First-principles data

gaseous CoCl2(thf)⁻, triplet, in loosely held pieces, anion of: dichloro(tetrahydrofuran)cobalt / ωB97X-D3(BJ) / zero point energy (ZPE): 3.286 eV
gaseous SbMe2(OiPr)⁺, doublet, cation of: isopropoxodimethylantimony / ωB97X-D3(BJ) / zero point energy (ZPE): 4.673 eV
gaseous Sn(OEt)4⁻, doublet, anion of: tetraethoxotin / ωB97X-D3(BJ) / zero point energy (ZPE): 7.607 eV
gaseous PMe2(OiPr), name: isopropoxydimethylphosphine / ωB97X-D3(BJ) / zero point energy (ZPE): 4.772 eV